* diamond-cubic Ge (Fd-3m), Mn on Ge's site, at the measured lattice, charge -1, spin 2, about Cs symmetry, nucleus: Ge with 4 Ge at 2.43 to 2.45 Å, 4.04 Å from the atom with the most spin: r2SCAN on HSE06 geometries (remark: the isotropic part lacks core polarization) a_iso(⁷³Ge) -4.23 MHz, anisotropic ⁷³Ge hyperfine coupling constant b (A∥ = a + 2b) -0.20 MHz
* monoclinic ZrO2, complex formed by substitutional Ge on the Zr site and substitutional La on the Zr site, charge 0, spin 1/2, about C1 symmetry, nucleus: Ge with 6 O at 1.87 to 2.03 Å, part of the defect, 2.92 Å from the atom with the most spin: DD-PBE0 on HSE06 geometries (remark: a lower, rearranged state exists; the isotropic part lacks core polarization) a_iso(⁷³Ge) 4.86 MHz, anisotropic ⁷³Ge hyperfine coupling constant b (A∥ = a + 2b) 0.16 MHz